With ωB97M-V/SMD//B3LYP-D4 with no outer waters, we obtain for the aqueous [Zr(C6H8N3O2)(OH)3] complex (distorted octahedral, singlet, ligand bound by 1 amine N, 1 carboxyl O and 1 ring N, protonated at ring N; ligand, in any protonation state: L-histidinate) a Wiberg bond order from Zr to the ligand's carboxyl O of 0.43, a Wiberg bond order from Zr to the ligand's amine N of 0.33, a Wiberg bond order from Zr to the ligand's ring N of 0.32, a lowest Wiberg bond order from Zr to hydroxide of 0.84 and a highest Wiberg bond order from Zr to hydroxide of 0.87.